Calculated properties

formula & case & functional & remark & electric quadrupole coupling constant C_Q of the O-17 nucleus [MHz] \\
\hline
amorphous InGaZnO4 & O atom (bonded to 3 In and 1 Ga; 3.48 Å from the defect) at an O vacancy holding one H (charge -1; as H on metal; the missing O was bonded to 1 In, 1 Ga and 2 Zn; nearest metals Zn at 1.9 Å, Zn at 2.1 Å, In at 2.7 Å, Ga at 2.7 Å and Zn at 3.1 Å) & LAK on r²SCAN geometries & such values missed their lab check; a learned potential made the glass; metals trap two of the electrons, and in HSE06 such forms are almost never as stable as charge +1 & 2.31 \\